formula & space group & system & functional & result \\
\hline
C & Fd-3m, No. 227 & Ir on a lattice site (IrC) & DFT (r2SCAN) & distance from the Ir atom to its nearest neighbour, C (charge +1) 1.82 Å; displacement of the Ir atom from the lattice site (charge +1) 0.01 Å; distance from the Ir atom to its nearest neighbour, C (charge 0) 1.82 Å; displacement of the Ir atom from the lattice site (charge 0) 0.09 Å; distance from the Ir atom to its nearest neighbour, C (charge -1) 1.82 Å; displacement of the Ir atom from the lattice site (charge -1) 0.25 Å \\
4H-SiC & P63mc, No. 186 & Ir substituting for Si (IrSi), 2b site, CN = 4 (C), d_avg = 1.89 Å & hybrid DFT (HSE06) & distance from the Ir atom to its nearest neighbour, C (charge -2) 2.06 Å; displacement of the Ir atom from the lattice site (charge -2) 0.01 Å \\